Y5CuIn4 (#123); GGA-PBEsol (remark: without LO-TO splitting); highest-frequency Γ mode without LO–TO splitting: 155 1/cm
HfNb2P (#63); GGA-PBEsol (remark: without LO-TO splitting); highest-frequency Γ mode without LO–TO splitting: 405 1/cm